Computed values

Within PBEsol, ReHf₂S₃Se₂Te (space group Cm, monoclinic) is found to have a density of electronic states g(E) within roughly 0.4 eV on either side of the Fermi level of 0.253 states/eV per atom. Within r2SCAN+D3(BJ), a freestanding sheet of zirconium monochloride (ZrCl) (space group P3̄m1, trigonal) (1-layer-thick film) is found to have an E_vac − EF of 4.50 eV. a (101̄0)-oriented SnZrHf surface (space group P6̄2m, hexagonal) (thickness t = 20.0 Å) was studied in HSE06, where its calculated bandgap equals 0.00 eV. Within PBEsol+DMFT, a neutral vacancy on the Ca sublattice in double perovskite FeCa₂SbO₆ (40-atom simulation cell) (remark: not the ground state) is found to have a largest screened d-shell local moment in the paramagnetic phase of 4.665 μB and a largest unscreened (instantaneous) d-shell local moment of 4.697 μB.